Computed values

At the PBE level, CaSc2Sn2 (P4mm) shows an average volume per atom of 35.5 A^3/atom.